crystal & symmetry & system & method & volume [Å³ per atom] \\
\hline
CaAgGaSb2 & P3m1 & +2% biaxial strain in the (0001) plane & PBEsol & 26.6 \\